With DFT (r2SCAN), we obtain for Cs2H2FCl3 in Fmm2 a first-shell Cs bond distance (max.) of 3.543 Å. Calculations on CsRbAu2O4 in Amm2 (2 GPa) with hybrid DFT (HSE06) yield a first-shell Cs bond distance (max.) of 3.000 Å and a relative volume change of -8.937 %. With hybrid DFT (HSE06), we obtain for Cs3RbAs4H4 in P1 (2 GPa) a first-shell Cs bond distance (max.) of 3.099 Å and a relative volume change of -15.43 %. Calculations on Cs3RbLi2P2 in Pm (uniaxial strain ε = -1.5% along [100]) with DFT (r2SCAN) yield a first-shell Cs bond distance (max.) of 4.598 Å and an average lateral strain of 0.594 %.